compound	space group	system	method	remark	result	lab value
Cs2MoBr5I	I4mm	-	DFT-r2SCAN	-	E_f -1.4 eV atom⁻¹	-
BaLa2O2	I4/mmm	+1% biaxial strain in the (110) plane	DFT-r2SCAN	-	(110) out-of-plane strain -0.336 %	-
Rb4F3Br	Pmmm	on the lattice of Cs4F3Br	DFT-PBEsol	doubtful	hole conductivity effective mass (directional harmonic mean) 1.916 m0	-
Nb4V	I4/m	-	DFT-r2SCAN	-	electronic density of states near the Fermi level (within about 0.2 eV) 1.520 states/eV per atom	-
ordered MgAs0.5Sb1.5	Cmc21	-	SevenNet-l3i5 (machine-learned potential)	-	lowest zone-centre optic mode frequency (negative when imaginary) 27.85 cm-1	-
SrMnWO6	P312	-	DFT-PBEsol	-	lowest zone-centre optic mode frequency (negative when imaginary) 77.92 cm-1	-
MgSn2Se3	C2/m	C2/m order	DFT-HSE06	-	V/N 25 Å³/atom	-
rock-salt yttrium nitride	Fm-3m	-	DFT-r2SCAN	without LO-TO splitting	highest optical phonon frequency at Γ 204 cm-1	-
TiNb2Ge	Cmcm	-	DFT-PBEsol	-	bulk elastic modulus 169 GPa	-
MgCdCu4O6	Pmm2	-	SevenNet-0 (machine-learned potential)	-	E_f -1.0 eV atom⁻¹	-
RuCuC5N6O	I4mm	-	PBEsol+U	-	magnetic moment 0.1 μB per atom	-
V3NbHf2N6	P3m1	-	DFT-PBEsol	-	E_f -1.4 eV atom⁻¹	-
LuZnPO	R-3m	-	DFT-r2SCAN	-	m_e* 0.35 m0	-
α-NbO2	I41/a	-	DFT-HSE06	-	calculated electronic band gap 1.5 eV	band gap 0.88 eV
RbAuC2	P4/mmm	-	DFT-HSE06	-	calculated smallest direct gap 3.227 eV; G_H 16.35 GPa; modulus of elasticity (Hill average) 42.20 GPa; c11 24.93 GPa; c12 12.14 GPa; c13 0.68 GPa	-
Co8TiMn3Ga4	Pm-3m	-	DFT-PBEsol	-	c44 151.4 GPa; largest on-site spin moment 2.771 μ_B; ν_H 0.320; longitudinal sound velocity v_l (polycrystalline) 6.142 km s⁻¹; speed of sound (shear waves, polycrystal) 3.163 km s⁻¹; Debye temperature derived from elastic moduli 469.0 K	-
K2TaSBr5	I4mm	-	DFT-HSE06	-	E_f -1.5 eV atom⁻¹	-
NpSbTe	P4/nmm	-	MVS	-	magnetic moment 1.3 μB per atom	-
Co2Ni2CuRu2	Pm	-	DFT-HSE06	doubtful: it includes the strain energy of another functional's geometry	E_f 0.1 eV atom⁻¹	-
LiNbO3-type zinc metagermanate	R3c	-	rigid-ion Morse (force field)	-	V/N 9 Å³/atom	-
VSn3S7Se	P3m1	-3% biaxial strain in the (0001) plane	rVV10	-	(0001) out-of-plane strain 2.988 %	-
MgCr5O8	F-43m	-	DFT-r2SCAN	-	magnetic moment 1.1 μB per atom	-
Cr2NiB2	Immm	-	DFT (LDA)	-	electronic density of states near the Fermi level (within about 0.2 eV) 0.585 states/eV per atom	-
Fe4Pd4Ni	I4/mmm	-	mBEEF	-	magnetic moment 1.6 μB per atom	-
bromoform (CHBr3)	P63	at 1.5 GPa	HSE06+D3	-	calculated smallest direct gap 5.072 eV	-
Cs2KMoCl6	Fm-3m	-	DFT-PBEsol	doubtful	m_e* 1.79 m0	-
Co5Al6	Immm	-0.8% uniaxial strain along [100]	DFT-PBEsol	-	calculated electronic band gap 0.0 eV	-
Cu4Cd2SiGeS8	Amm2	-	SevenNet-l3i5 (machine-learned potential)	-	E_f -0.5 eV atom⁻¹	-
W2AgTe4	P3m1	-	LAK	-	electronic density of states near the Fermi level (within about 0.2 eV) 0.196 states/eV per atom	-
MgBeSnPbAs4	C2	C2 order	MACE-MPA-0 (machine-learned potential)	-	V/N 26 Å³/atom	-
ordered ZnS0.75Te0.25	Pm	-	Stillinger-Weber (force field)	-	G_H 33.32 GPa; modulus of elasticity (Hill average) 88.50 GPa; ν_H 0.328; longitudinal sound velocity v_l (polycrystalline) 5.352 km s⁻¹; speed of sound (shear waves, polycrystal) 2.708 km s⁻¹; Debye temperature derived from elastic moduli 321.7 K	-
ScHI2	R3m	+1.5% shear strain between [1-100] and [0001]	HSE06+D3	-	calculated electronic band gap 2.9 eV	-